Calculated properties

We ran r2SCAN on a freestanding nanowire (growth direction [110], diameter 0.6 nm) of tantalum arsenide (space group I4_1md) (modeled as a periodic Ta4As4 cell of 8 atoms) (remark: not checked against measurements; partly reconstructed from the ideal cut) and found that its excess energy over the bulk crystal (0 K) is 0.685 eV/atom and its excess energy per nominal surface area (0 K) is 0.95 J/m².

We ran r2SCAN on a free-standing 0.92 nm diameter [2-1-10] nanowire of TaN (space group P-6m2) (18 atoms per repeat, as Ta9N9) (remark: not checked against measurements; magnetic here, unlike the bulk, perhaps spuriously) and found that its excess energy over the bulk crystal (0 K) is 0.990 eV/atom and its excess energy per nominal surface area (0 K) is 3.37 J/m².

When a freestanding nanowire (growth direction [100], diameter 1.52 nm) of tantalum (space group Im-3m) (33 atoms in one repeat length) is calculated with RPBE on rescaled r2SCAN geometries (remark: not checked against measurements), the excess energy over the bulk crystal (0 K) is 0.718 eV/atom and the excess energy per nominal surface area (0 K) is 2.36 J/m².

We ran r2SCAN on a freestanding 0.43-nm-thick (112)-oriented thin film of tantalum phosphide (space group I4_1md) (Ta-terminated upper face, dissimilar lower face, 4 atomic layers) (remark: not checked against measurements) and found that its excess energy over the bulk crystal (0 K) is 0.884 eV/atom and its excess energy per nominal surface area (0 K) is 1.95 J/m².